DFT results

Task: estimate the DFT (r2SCAN) result for the (11-22) surface plane of Sc<sub>5</sub>Pb<sub>3</sub> (P6<sub>3</sub>/mcm).
Answer: WF 3.76 eV

Task: estimate the DFT (r2SCAN) result for the (111) surface plane of Pd<sub>4</sub>Cu<sub>3</sub> (C2/m).
Answer: WF 4.97 eV

Task: estimate the DFT (r2SCAN) result for the (013) surface plane of TiVW<sub>2</sub> (Immm).
Answer: WF 3.76 eV

Task: estimate the DFT (r2SCAN) result for the (110) surface plane of Pt<sub>3</sub>Ge<sub>2</sub> (Cmcm).
Answer: WF 4.80 eV

Task: estimate the DFT (r2SCAN) result for the (150) surface of HfTiZnN (Cmcm).
Answer: WF 3.67 eV

Task: estimate the DFT (r2SCAN) result for the (201) surface plane of LiTiGa<sub>6</sub> (P4/mmm).
Answer: WF 4.13 eV

Task: estimate the DFT (r2SCAN) result for the (10-10) surface of Sc3Ni2In3 (P-62m) (no spin).
Answer: WF 4.03 eV

Task: estimate the DFT (r2SCAN) result for the (001) surface plane of Ta<sub>2</sub>Be (I4/mcm).
Answer: WF 5.01 eV

Task: estimate the DFT (r2SCAN) result for the (013) surface plane of CoNi<sub>2</sub> (Immm).
Answer: WF 4.94 eV

Task: estimate the DFT (r2SCAN) result for the (203) surface plane of TiNb<sub>4</sub>Mo<sub>3</sub> (P4/mmm).
Answer: WF 3.75 eV

Q: What does DFT (r2SCAN) give for the (231) surface plane of Sc<sub>2</sub>AlB<sub>6</sub> (Pbam)?
A: The WF is 4.06 eV.

Q: What does DFT (r2SCAN) give for the (11-23) surface of Ca2Pd3Al (R-3m)?
A: The WF is 3.34 eV.

Task: estimate the DFT (r2SCAN) result for the (112) surface plane of Fe<sub>3</sub>Co<sub>4</sub>Al (P4/mmm).
Answer: WF 4.86 eV

Q: What does DFT (r2SCAN) give for the (20-21) surface plane of CaAg<sub>2</sub>Zn<sub>3</sub> (P6/mmm)?
A: The WF is 3.65 eV.

Task: estimate the r2SCAN+rVV10 result for the (01-15) surface of Sb3Te2 (R-3m).
Answer: WF 4.63 eV

Q: What does DFT (r2SCAN) give for the (01-11) surface plane of Pd<sub>4</sub>Cu<sub>3</sub>Al<sub>2</sub> (P-3m1)?
A: The WF is 4.48 eV.